Relaxed structures from a DFT study of these cases:
- a C dangling bond (backed by three Si) with added NH2 near the interface of SiO2 on the polar faces of 4H-SiC
- a C dangling bond (backed by three Si) near the interface of SiO2 on the polar faces of 4H-SiC

They can include metastable forms and reference structures, such as a clean host or a free molecule. Learned potentials proposed many of the starting structures, and made any amorphous part.

A periodic cell (C91H9NO63Si120, charge +2), relaxed in r2SCAN:
284
Lattice="11.0972 0 0 -0.4268 11.089 0 -0.8096 0.6209 25.9901" pbc="T T T"
C 4.058 4.648 0.49
C 4.924 1.646 0.639
C 3.151 7.633 0.575
C 7.949 1.069 0.726
C 1.88 2.396 0.749
C 0.978 5.319 0.725
C 6.154 6.881 0.685
C 8.252 9.063 0.687
C 2.291 10.566 0.74
C 10.836 0.144 0.752
C 10.007 3.084 0.778
C 7.035 3.919 0.766
C 9.191 6.116 0.775
C 0.12 8.309 0.778
C 5.284 9.835 0.77
Si 3.623 2.911 1.226
Si 2.769 5.859 1.169
Si 6.583 2.198 1.343
Si 5.732 5.149 1.285
Si 7.836 7.356 1.342
Si 4.873 8.102 1.315
Si 7.007 10.354 1.267
Si 1.447 0.679 1.378
Si 0.604 3.581 1.386
Si 8.733 4.325 1.397
Si 1.942 8.832 1.363
Si 9.925 9.555 1.39
Si 4.022 11.061 1.356
Si 9.614 1.394 1.493
Si -0.224 6.524 1.506
C 2.748 5.857 3.117
C 6.587 2.168 3.226
C 3.614 2.912 3.154
C 5.723 5.127 3.184
C 7.871 7.335 3.22
C 4.867 8.084 3.199
C 1.893 8.81 3.226
C 7.023 10.33 3.182
C 4.022 11.048 3.232
C 1.46 0.682 3.252
C 9.594 1.407 3.324
C 0.614 3.624 3.258
C 8.732 4.379 3.257
C -0.226 6.582 3.315
C 9.992 9.536 3.253
Si 5.301 3.402 3.841
Si 2.34 4.136 3.823
Si 4.446 6.354 3.823
Si 6.581 8.588 3.831
Si 6.159 0.447 3.859
Si 3.177 1.194 3.856
Si 0.202 1.907 3.922
Si 8.286 2.646 3.891
Si 10.437 4.839 3.912
Si 7.427 5.612 3.855
Si 1.504 7.077 3.867
Si 9.565 7.823 3.896
Si 3.607 9.323 3.866
Si 0.61 10.045 3.881
Si 8.711 10.772 3.9
C 6.162 0.43 5.748
C 5.306 3.393 5.738
C 2.337 4.137 5.731
C 7.436 5.609 5.741
C 4.448 6.355 5.723
C 1.489 7.084 5.749
C 6.583 8.577 5.727
C 3.177 1.184 5.755
C 0.194 1.909 5.791
C 8.289 2.645 5.766
C 10.436 4.858 5.776
C 9.577 7.82 5.768
C 3.6 9.315 5.754
C 0.615 10.04 5.768
C 8.717 10.768 5.774
Si 1.477 0.68 6.407
Si 9.573 1.408 6.391
Si 6.578 2.149 6.381
Si 3.608 2.903 6.39
Si 0.637 3.637 6.389
Si 8.718 4.372 6.381
Si 5.723 5.121 6.364
Si 2.76 5.853 6.389
Si -0.222 6.59 6.38
Si 7.856 7.339 6.367
Si 4.879 8.076 6.373
Si 1.903 8.809 6.395
Si 10.004 9.545 6.404
Si 7.007 10.29 6.397
Si 4.031 11.038 6.393
C 5.72 5.123 8.244
C -0.219 6.593 8.25
C 7.855 7.344 8.239
C 1.472 0.681 8.292
C 9.57 1.403 8.259
C 6.575 2.137 8.261
C 3.607 2.897 8.285
C 0.638 3.639 8.263
C 8.723 4.369 8.252
C 2.754 5.852 8.281
C 4.88 8.075 8.264
C 1.901 8.808 8.28
C 10.005 9.547 8.282
C 7.008 10.291 8.285
C 4.028 11.032 8.286
Si 6.985 3.867 8.847
Si 9.156 6.124 8.836
Si 7.868 0.927 8.924
Si 4.877 1.661 8.947
Si 1.906 2.41 8.934
Si 10.033 3.117 8.861
Si 4.029 4.618 8.927
Si 1.049 5.357 8.921
Si 6.158 6.84 8.897
Si 3.184 7.576 8.925
Si 0.193 8.311 8.91
Si 8.291 9.056 8.911
Si 5.304 9.793 8.928
Si 2.327 10.533 8.923
Si -0.669 11.277 8.917
C 10.044 3.103 10.721
C 6.976 3.857 10.695
C 9.154 6.129 10.682
C 7.871 0.931 10.831
C 1.901 2.42 10.835
C 4.031 4.619 10.83
C 1.045 5.353 10.826
C 6.159 6.839 10.79
C 3.186 7.577 10.827
C 0.186 8.305 10.796
C 8.289 9.054 10.801
C 5.303 9.793 10.829
C 2.32 10.533 10.807
C -0.676 11.285 10.805
C 4.873 1.66 10.872
Si 8.72 4.367 11.119
Si 1.463 0.686 11.423
Si 5.762 5.104 11.407
Si -0.267 6.572 11.415
Si 7.872 7.31 11.405
Si 1.887 8.81 11.434
Si 10.004 9.554 11.413
Si 9.577 1.436 11.472
Si 6.597 2.173 11.467
Si 3.593 2.912 11.515
Si 0.595 3.633 11.474
Si 2.756 5.855 11.472
Si 4.893 8.071 11.48
Si 7.012 10.289 11.454
Si 4.013 11.008 11.492
C 8.736 4.34 12.841
C 1.471 0.683 13.275
C 5.811 5.084 13.283
C -0.291 6.539 13.312
C 7.896 7.274 13.296
C 1.872 8.802 13.303
C 10.01 9.564 13.278
C 7.017 10.282 13.337
C 9.578 1.456 13.445
C 6.613 2.179 13.396
C 0.559 3.632 13.418
C 2.778 5.865 13.373
C 4.914 8.059 13.416
C 4.013 10.984 13.407
C 3.577 2.927 13.47
Si 7.629 5.444 13.822
Si 8.347 2.885 13.907
Si 10.188 4.801 13.875
Si 4.548 6.304 13.946
Si 1.413 7.08 13.918
Si 9.589 7.822 13.869
Si 0.611 10.052 13.903
Si 6.161 0.428 13.978
Si 3.158 1.154 13.977
Si 0.219 1.881 14.012
Si 5.34 3.418 13.983
Si 6.655 8.532 13.984
Si 8.721 10.782 13.955
Si 2.239 4.201 14.061
Si 3.549 9.22 14.051
C 8.71 4.416 15.169
H 1.249 7.156 15.363
O 9.532 7.951 15.497
O 0.665 10.22 15.545
O 6.051 0.408 15.588
O 2.955 1.033 15.604
O 5.506 3.626 15.61
O 4.787 6.164 15.571
O 6.982 8.564 15.612
O 8.726 10.52 15.584
O 0.429 1.669 15.666
O 1.978 4.479 15.671
O 3.32 8.934 15.661
Si 1.529 0.552 16.236
Si 8.478 9.008 16.157
H 8.689 4.457 16.255
Si 5.176 4.912 16.544
H 10.408 1.748 17.11
Si 2.384 5.124 17.115
O 2.425 6.739 17.106
Si 3.073 8.231 17.123
Si 6.225 0.717 17.152
O 7.451 1.757 17.303
O 3.865 4.561 17.42
O 4.888 1.424 17.745
O 6.264 5.273 17.675
O 8.744 8.942 17.723
O 4.537 8.155 17.789
O 1.22 11.507 17.832
O 6.084 10.376 17.871
O 10.015 1.501 17.959
O 2.085 9.1 18.065
O 1.485 4.557 18.335
Si 8.601 2.123 18.378
O 8.712 3.744 18.519
Si 5.572 9.041 18.643
O 8.937 6.45 18.702
Si 8.379 7.955 18.948
Si 1.466 10.319 18.932
Si 4.547 2.187 19.136
O 6.769 8.041 19.067
O 2.973 2.539 19.232
Si 5.868 5.02 19.27
O 5.461 3.465 19.416
Si 8.687 5.045 19.485
Si 1.873 3.637 19.627
O 0.038 10.01 19.616
O 8.148 1.41 19.765
H 4.823 5.918 19.75
O 4.832 9.533 19.981
O 0.511 2.95 20.179
O 7.218 5.197 20.15
O 2.476 10.65 20.177
O 4.954 1.142 20.295
O 9.052 8.543 20.287
O 9.786 4.832 20.65
Si 4.032 10.744 20.659
Si 10.086 9.671 20.788
O 2.466 4.539 20.872
Si 8.655 1.128 21.262
Si -0.529 3.558 21.275
O 9.239 10.943 21.324
O 1.076 6.603 21.635
O 9.512 2.431 21.728
O -0.181 9 22.029
Si 1.668 5.163 22.131
O 7.336 0.899 22.204
O 4.481 10.649 22.22
O 0.404 4.173 22.483
Si 0.279 7.587 22.62
Si 5.585 11.52 23.031
O 10.046 6.809 23.191
O 2.528 5.458 23.477
O 5.199 1.574 23.806
O 1.318 7.842 23.87
O 8.818 4.513 24.101
O 4.169 3.721 24.248
O 9.769 2.114 24.317
O 5.06 6.034 24.291
O 4.013 8.291 24.252
O 6.723 8.263 24.286
O 2.33 10.138 24.296
O 8.66 10.465 24.32
O 6.099 10.665 24.303
O -0.033 11.296 24.318
O 2.607 1.619 24.373
Si 9.626 5.896 24.442
Si 3.679 5.186 24.583
Si 4.078 2.217 24.738
Si 2.498 8.591 24.695
H 9.842 9.164 24.747
Si 5.348 7.542 24.803
Si 7.272 9.726 24.826
Si 10.036 0.622 24.874
Si 1.474 11.353 24.881
Si 8.773 3.171 25.041
H 0.076 8.109 25.03
O 7.44 2.165 25.317
O -0.07 5.712 25.29
O 8.57 6.778 25.355
N -0.662 8.687 25.42
H 0.986 3.03 25.644
H 6.254 4.523 25.661
H 4.451 10.475 25.667

A periodic cell (C91H9NO63Si120, charge +1, net moment 1 μB), relaxed in r2SCAN:
284
Lattice="11.0972 0 0 -0.4268 11.089 0 -0.8096 0.6209 25.9901" pbc="T T T"
C 4.06 4.65 0.494
C 4.93 1.646 0.644
C 3.157 7.636 0.581
C 7.954 1.067 0.733
C 0.978 5.321 0.732
C 6.16 6.881 0.691
C 8.263 9.059 0.695
C 2.301 10.571 0.746
C 10.841 0.144 0.758
C 1.883 2.399 0.754
C 10.008 3.083 0.782
C 7.034 3.914 0.771
C 9.19 6.101 0.793
C 0.143 8.312 0.804
C 5.292 9.835 0.775
Si 3.626 2.912 1.231
Si 2.766 5.862 1.172
Si 6.589 2.197 1.35
Si 5.736 5.148 1.291
Si 7.847 7.349 1.349
Si 4.877 8.102 1.321
Si 7.017 10.351 1.275
Si 1.454 0.682 1.383
Si 0.604 3.588 1.39
Si 8.733 4.334 1.398
Si 1.938 8.837 1.368
Si 9.94 9.554 1.397
Si 4.028 11.061 1.362
Si 9.62 1.396 1.498
Si -0.23 6.542 1.5
C 2.751 5.858 3.121
C 6.591 2.168 3.232
C 3.618 2.912 3.157
C 5.726 5.127 3.189
C 7.875 7.335 3.227
C 4.872 8.085 3.204
C 1.901 8.813 3.233
C 7.029 10.329 3.188
C 4.028 11.049 3.237
C 1.465 0.682 3.257
C 9.598 1.406 3.328
C 0.617 3.623 3.262
C 8.734 4.375 3.263
C -0.223 6.582 3.316
C 9.997 9.536 3.259
Si 5.306 3.402 3.846
Si 2.342 4.137 3.826
Si 4.45 6.354 3.827
Si 6.587 8.586 3.837
Si 6.165 0.446 3.865
Si 3.182 1.193 3.861
Si 0.207 1.908 3.927
Si 8.292 2.647 3.897
Si 10.44 4.843 3.913
Si 7.433 5.61 3.86
Si 1.505 7.079 3.868
Si 9.572 7.821 3.902
Si 3.611 9.322 3.872
Si 0.617 10.044 3.887
Si 8.718 10.771 3.906
C 5.311 3.393 5.742
C 2.341 4.137 5.733
C 7.44 5.608 5.745
C 4.452 6.354 5.727
C 6.587 8.576 5.732
C 6.167 0.429 5.753
C 3.182 1.184 5.759
C 0.199 1.908 5.795
C 8.294 2.644 5.771
C 10.44 4.858 5.779
C 1.493 7.084 5.752
C 9.582 7.82 5.774
C 3.606 9.314 5.759
C 0.62 10.04 5.774
C 8.722 10.767 5.779
Si 1.48 0.68 6.412
Si 9.576 1.408 6.396
Si 6.582 2.149 6.386
Si 3.612 2.904 6.394
Si 0.64 3.638 6.393
Si 8.723 4.372 6.385
Si 5.727 5.122 6.369
Si 2.763 5.853 6.392
Si -0.218 6.589 6.384
Si 7.861 7.338 6.372
Si 4.883 8.077 6.379
Si 1.907 8.809 6.4
Si 10.008 9.544 6.409
Si 7.012 10.289 6.402
Si 4.035 11.038 6.398
C 5.725 5.121 8.248
C 7.861 7.342 8.243
C 1.478 0.68 8.295
C 9.576 1.402 8.263
C 6.58 2.137 8.264
C 3.612 2.895 8.288
C 0.643 3.638 8.265
C 8.729 4.367 8.255
C 2.759 5.851 8.284
C -0.214 6.592 8.253
C 4.886 8.073 8.268
C 1.906 8.807 8.283
C 10.01 9.546 8.287
C 7.013 10.289 8.289
C 4.033 11.03 8.289
Si 6.991 3.867 8.85
Si 9.161 6.123 8.84
Si 7.873 0.927 8.926
Si 4.882 1.661 8.949
Si 1.909 2.41 8.935
Si 10.038 3.116 8.863
Si 4.033 4.618 8.929
Si 1.052 5.356 8.923
Si 6.163 6.84 8.9
Si 3.188 7.575 8.927
Si 0.197 8.311 8.913
Si 8.295 9.056 8.914
Si 5.308 9.793 8.931
Si 2.331 10.533 8.926
Si -0.665 11.276 8.92
C 10.05 3.102 10.721
C 6.984 3.855 10.698
C 9.161 6.126 10.685
C 7.877 0.929 10.834
C 1.907 2.416 10.837
C 4.037 4.617 10.832
C 1.051 5.35 10.828
C 6.165 6.836 10.794
C 3.192 7.574 10.829
C 0.193 8.303 10.8
C 8.295 9.051 10.805
C 5.309 9.79 10.832
C 2.326 10.531 10.81
C -0.669 11.281 10.808
C 4.879 1.657 10.874
Si 8.731 4.361 11.12
Si 1.471 0.682 11.422
Si 5.77 5.099 11.406
Si -0.258 6.568 11.413
Si 7.881 7.305 11.404
Si 1.896 8.806 11.432
Si 10.012 9.55 11.412
Si 9.585 1.432 11.469
Si 6.605 2.169 11.465
Si 3.6 2.907 11.512
Si 0.603 3.628 11.47
Si 2.764 5.85 11.469
Si 4.901 8.066 11.477
Si 7.021 10.285 11.453
Si 4.021 11.004 11.49
C 8.738 4.342 12.843
C 1.476 0.681 13.277
C 5.815 5.083 13.285
C -0.286 6.538 13.313
C 7.9 7.274 13.299
C 1.878 8.8 13.305
C 10.016 9.562 13.28
C 7.022 10.281 13.339
C 9.583 1.455 13.446
C 6.619 2.178 13.397
C 0.564 3.63 13.421
C 2.782 5.862 13.374
C 4.919 8.057 13.418
C 4.019 10.983 13.408
C 3.583 2.924 13.471
Si 7.635 5.442 13.818
Si 8.354 2.882 13.902
Si 10.194 4.797 13.87
Si 4.553 6.301 13.941
Si 1.42 7.077 13.913
Si 9.596 7.818 13.865
Si 0.618 10.048 13.899
Si 6.169 0.425 13.973
Si 3.164 1.15 13.973
Si 0.225 1.878 14.007
Si 5.347 3.414 13.977
Si 6.661 8.529 13.98
Si 3.556 9.217 14.045
Si 8.729 10.779 13.95
Si 2.246 4.197 14.054
C 8.718 4.411 15.168
H 1.258 7.152 15.36
O 9.539 7.948 15.497
O 0.673 10.215 15.545
O 6.058 0.405 15.588
O 2.962 1.031 15.605
O 5.508 3.62 15.61
O 4.788 6.161 15.572
O 6.987 8.563 15.614
O 8.732 10.519 15.584
O 0.432 1.664 15.667
O 1.992 4.473 15.671
O 3.329 8.934 15.662
Si 1.536 0.548 16.23
Si 8.485 9.006 16.15
H 8.699 4.452 16.254
Si 5.182 4.908 16.538
Si 6.229 0.715 17.147
H 10.406 1.729 17.094
Si 2.394 5.121 17.11
O 2.433 6.737 17.111
Si 3.08 8.229 17.118
O 7.452 1.756 17.309
O 3.876 4.56 17.426
O 4.892 1.42 17.745
O 6.272 5.268 17.672
O 8.75 8.939 17.72
O 4.543 8.153 17.792
O 1.228 11.502 17.83
O 6.089 10.377 17.875
O 10.02 1.5 17.952
O 2.094 9.095 18.069
O 1.494 4.556 18.333
Si 8.608 2.118 18.378
O 8.719 3.738 18.527
Si 5.579 9.04 18.642
O 8.942 6.446 18.704
Si 8.387 7.953 18.944
Si 1.476 10.316 18.93
Si 4.553 2.184 19.135
O 6.777 8.041 19.068
O 2.98 2.536 19.236
Si 5.872 5.016 19.264
O 5.467 3.462 19.418
Si 8.691 5.042 19.489
Si 1.88 3.638 19.625
O 0.05 10.008 19.622
H 4.828 5.915 19.745
O 8.161 1.401 19.765
O 4.842 9.53 19.983
O 7.22 5.195 20.149
O 0.515 2.952 20.175
O 2.487 10.648 20.175
O 4.962 1.14 20.295
O 9.063 8.539 20.282
O 9.788 4.829 20.655
Si 4.043 10.742 20.662
Si -1 9.664 20.791
O 2.472 4.538 20.871
Si 8.665 1.121 21.264
Si -0.523 3.554 21.276
O 9.247 10.934 21.326
O 1.077 6.595 21.64
O 9.523 2.424 21.725
O -0.174 8.99 22.031
Si 1.675 5.157 22.135
O 7.343 0.896 22.203
O 4.493 10.647 22.221
O 0.414 4.163 22.482
Si 0.283 7.577 22.631
Si 5.595 11.519 23.039
O 10.049 6.803 23.198
O 2.537 5.449 23.478
O 5.203 1.574 23.804
O 1.331 7.834 23.87
O 8.825 4.502 24.093
O 9.765 2.108 24.319
O 4.179 3.72 24.252
O 5.06 6.038 24.292
O 4.019 8.295 24.258
O 6.723 8.267 24.287
O 2.327 10.136 24.297
O 8.671 10.46 24.326
O 6.114 10.669 24.308
O -0.026 11.305 24.322
O 2.618 1.617 24.373
Si 9.618 5.892 24.454
Si 3.684 5.184 24.592
Si 4.086 2.217 24.746
Si 2.503 8.591 24.705
Si 5.352 7.543 24.813
H 9.863 9.164 24.757
Si 7.282 9.723 24.837
Si 10.042 0.622 24.885
Si 1.48 11.355 24.89
Si 8.776 3.17 25.047
H 0.088 8.095 25.046
O 7.44 2.165 25.321
O -0.072 5.709 25.291
O 8.562 6.768 25.352
N -0.632 8.698 25.429
H 0.989 3.032 25.649
H 6.254 4.519 25.667
H 4.457 10.475 25.673

A periodic cell (C91H9NO63Si120, charge +2), relaxed in HSE06:
284
Lattice="11.0972 0 0 -0.4268 11.089 0 -0.8096 0.6209 25.9901" pbc="T T T"
C 4.06 4.645 0.501
C 4.937 1.645 0.644
C 3.169 7.627 0.59
C 7.963 1.063 0.733
C 0.989 5.306 0.709
C 6.16 6.871 0.695
C 0.215 8.523 0.726
C 8.255 9.05 0.697
C 10.851 0.138 0.768
C 1.894 2.388 0.759
C 10.013 3.071 0.788
C 7.029 3.903 0.773
C 9.18 6.088 0.77
C 5.299 9.83 0.782
C 2.321 10.581 0.759
Si 3.637 2.907 1.241
Si 2.78 5.856 1.188
Si 5.733 5.14 1.299
Si 4.889 8.097 1.332
Si 7.015 10.353 1.29
Si 1.464 0.675 1.401
Si 6.591 2.187 1.359
Si 0.61 3.55 1.406
Si 8.717 4.3 1.409
Si 7.836 7.343 1.355
Si 1.999 8.849 1.387
Si 9.889 9.581 1.428
Si 4.046 11.066 1.374
Si 9.62 1.389 1.515
Si -0.288 6.307 1.564
C 2.755 5.851 3.12
C 6.595 2.162 3.236
C 3.623 2.907 3.16
C 5.73 5.12 3.191
C 7.878 7.326 3.224
C 4.877 8.08 3.208
C 1.91 8.811 3.236
C 7.034 10.325 3.194
C 4.036 11.047 3.242
C 1.471 0.677 3.264
C 9.603 1.401 3.338
C 0.622 3.617 3.266
C 8.737 4.368 3.264
C -0.215 6.594 3.315
C 9.998 9.531 3.269
Si 2.352 4.13 3.836
Si 4.457 6.35 3.835
Si 6.589 8.584 3.844
Si 6.17 0.442 3.877
Si 3.19 1.19 3.871
Si 0.212 1.897 3.94
Si 8.291 2.637 3.908
Si 5.311 3.396 3.854
Si 10.437 4.812 3.933
Si 7.431 5.604 3.867
Si 1.527 7.079 3.873
Si 9.56 7.824 3.91
Si 3.622 9.322 3.884
Si 0.624 10.042 3.896
Si 8.716 10.77 3.923
C 5.315 3.389 5.741
C 2.347 4.134 5.731
C 7.443 5.605 5.743
C 4.456 6.352 5.724
C 1.497 7.081 5.745
C 6.592 8.573 5.73
C 6.172 0.425 5.754
C 3.187 1.181 5.759
C 0.204 1.905 5.797
C 8.298 2.641 5.772
C 10.445 4.858 5.78
C 9.586 7.815 5.769
C 3.611 9.312 5.76
C 0.624 10.036 5.772
C 8.726 10.763 5.783
Si 1.487 0.677 6.417
Si 9.58 1.405 6.401
Si 6.585 2.145 6.39
Si 3.618 2.9 6.399
Si 0.65 3.633 6.397
Si 8.722 4.368 6.389
Si 5.73 5.118 6.371
Si 2.769 5.85 6.395
Si -0.212 6.59 6.386
Si 7.863 7.335 6.375
Si 4.888 8.074 6.382
Si 1.912 8.807 6.403
Si 10.013 9.542 6.413
Si 7.015 10.286 6.409
Si 4.04 11.036 6.404
C 8.734 4.366 8.249
C 5.729 5.12 8.24
C -0.208 6.59 8.245
C 7.864 7.341 8.235
C 1.482 0.677 8.291
C 9.579 1.399 8.258
C 6.583 2.134 8.259
C 3.617 2.893 8.283
C 0.649 3.636 8.259
C 2.763 5.849 8.277
C 4.89 8.072 8.263
C 1.911 8.804 8.277
C 10.015 9.543 8.281
C 7.017 10.287 8.286
C 4.038 11.029 8.286
Si 6.993 3.865 8.843
Si 9.165 6.123 8.832
Si 7.877 0.926 8.926
Si 4.886 1.659 8.95
Si 1.915 2.408 8.934
Si 10.044 3.113 8.858
Si 4.037 4.615 8.926
Si 1.057 5.354 8.921
Si 6.167 6.839 8.897
Si 3.193 7.573 8.924
Si 0.202 8.309 8.91
Si 8.299 9.054 8.911
Si 5.312 9.791 8.93
Si 2.336 10.53 8.924
Si -0.661 11.274 8.917
C 10.056 3.099 10.708
C 6.986 3.854 10.684
C 9.166 6.127 10.67
C 7.881 0.929 10.824
C 1.911 2.416 10.827
C 4.042 4.615 10.821
C 1.056 5.349 10.817
C 6.169 6.836 10.782
C 3.197 7.573 10.818
C 0.197 8.301 10.788
C 8.299 9.051 10.794
C 5.313 9.789 10.823
C 2.331 10.53 10.801
C -0.665 11.281 10.797
C 4.883 1.656 10.866
Si 8.735 4.36 11.097
Si 1.475 0.681 11.411
Si 5.775 5.099 11.394
Si -0.254 6.566 11.402
Si 7.886 7.304 11.393
Si 1.901 8.804 11.422
Si 10.017 9.548 11.399
Si 7.024 10.285 11.444
Si 9.59 1.431 11.461
Si 6.609 2.17 11.457
Si 3.604 2.907 11.505
Si 0.606 3.627 11.463
Si 2.768 5.849 11.459
Si 4.905 8.065 11.47
Si 4.025 11.003 11.484
C 8.743 4.341 12.816
C 1.479 0.682 13.261
C 5.822 5.085 13.267
C -0.281 6.534 13.295
C 7.905 7.271 13.28
C 1.881 8.799 13.289
C 10.02 9.561 13.261
C 7.025 10.282 13.324
C 9.585 1.456 13.427
C 6.624 2.18 13.38
C 0.567 3.63 13.405
C 2.788 5.862 13.356
C 4.923 8.058 13.402
C 4.023 10.983 13.398
C 3.586 2.926 13.456
Si 10.197 4.795 13.846
Si 7.642 5.439 13.793
Si 9.6 7.817 13.845
Si 8.359 2.885 13.876
Si 4.559 6.3 13.923
Si 1.424 7.075 13.895
Si 0.622 10.049 13.881
Si 8.733 10.777 13.931
Si 6.174 0.43 13.963
Si 3.165 1.151 13.958
Si 0.227 1.877 13.991
Si 5.352 3.418 13.96
Si 2.249 4.199 14.04
Si 6.668 8.528 13.96
Si 3.559 9.217 14.033
C 8.723 4.409 15.132
H 1.263 7.146 15.341
O 4.796 6.161 15.549
O 9.545 7.945 15.473
O 0.675 10.217 15.522
O 6.07 0.431 15.576
O 2.957 1.033 15.585
O 0.43 1.661 15.647
O 5.515 3.629 15.588
O 6.997 8.561 15.587
O 3.328 8.934 15.645
O 8.739 10.512 15.558
O 1.991 4.483 15.653
Si 8.492 9.002 16.123
Si 1.533 0.548 16.207
H 8.706 4.449 16.216
Si 5.184 4.912 16.517
Si 6.227 0.735 17.138
H 10.407 1.753 17.082
Si 2.399 5.132 17.088
O 2.436 6.745 17.085
Si 3.074 8.238 17.103
O 7.456 1.763 17.316
O 3.877 4.568 17.401
O 4.895 1.449 17.734
O 6.267 5.27 17.655
O 8.751 8.936 17.692
O 4.527 8.18 17.792
O 1.224 11.498 17.806
O 10.027 1.539 17.944
O 6.07 10.396 17.863
O 2.075 9.092 18.05
O 1.508 4.58 18.325
Si 8.613 2.144 18.37
O 8.716 3.763 18.515
Si 5.573 9.059 18.632
O 8.943 6.466 18.713
Si 8.381 7.971 18.925
Si 1.474 10.319 18.909
O 6.774 8.062 19.047
Si 4.55 2.206 19.123
O 2.981 2.564 19.242
Si 5.865 5.031 19.246
O 5.461 3.48 19.417
Si 8.681 5.059 19.482
Si 1.887 3.672 19.619
O 0.059 10.024 19.628
H 4.822 5.934 19.723
O 8.182 1.439 19.769
O 4.859 9.547 19.986
O 7.209 5.212 20.134
O 2.496 10.65 20.146
O 0.525 2.992 20.177
O 4.955 1.156 20.279
O 9.049 8.575 20.26
Si 4.044 10.758 20.638
O 9.768 4.838 20.659
Si 10.088 9.685 20.775
O 2.469 4.58 20.87
Si 8.678 1.147 21.261
Si -0.52 3.578 21.27
O 9.248 10.954 21.327
O 9.547 2.436 21.741
O 1.089 6.637 21.678
O -0.207 8.998 22.029
Si 1.679 5.185 22.137
O 7.353 0.921 22.203
O 4.488 10.68 22.206
O 0.412 4.202 22.479
Si 0.26 7.604 22.64
Si 5.595 11.543 23.013
O 10.042 6.816 23.232
O 2.532 5.484 23.492
O 5.214 1.59 23.808
O 1.256 7.895 23.932
O 8.847 4.467 24.105
O 4.145 3.719 24.25
O 9.78 2.069 24.338
O 5.073 6.018 24.312
O 4.003 8.251 24.254
O 6.715 8.268 24.309
O 2.367 10.139 24.331
O 6.099 10.675 24.286
O 2.616 1.614 24.382
Si 9.621 5.859 24.449
O 8.667 10.43 24.351
O -0.013 11.248 24.357
Si 3.68 5.187 24.592
Si 4.086 2.217 24.741
Si 2.507 8.589 24.715
Si 5.348 7.528 24.816
Si 7.254 9.737 24.83
Si 1.497 11.351 24.9
Si 9.623 11.667 24.889
H 0.118 8.261 25.011
H 9.559 8.731 24.972
Si 8.79 3.133 25.053
O 7.454 2.147 25.347
O -0.075 5.706 25.312
O 8.563 6.728 25.355
N -0.69 8.66 25.522
H 0.997 3.016 25.656
H 6.251 4.508 25.669
H 4.469 10.475 25.68
